Calculated properties

Mo (space group Im$\bar{3}$m, no. 229), pair of substitutional Al and P atoms on the Mo sublattice, 108-site supercell, 5.22 Å apart, on lattice sites 5.23 Å apart, sharing no host neighbours
functional: RPBE on rescaled r²SCAN geometries
remark: the same calculation in r2SCAN missed its lab check on indium's pairs in Cu and Ag; may not be converged with the k-mesh
binding energy (positive if they attract): 0.023 eV

Cu (space group Fm$\bar{3}$m, no. 225), pair of substitutional Si and Ti atoms on the Cu sublattice, 108-site supercell
functional: RPBE on rescaled r²SCAN geometries
remark: the same calculation in r2SCAN missed its lab check on indium's pairs in Cu and Ag
binding energy (of the most stable configuration found, positive if they attract): 0.137 eV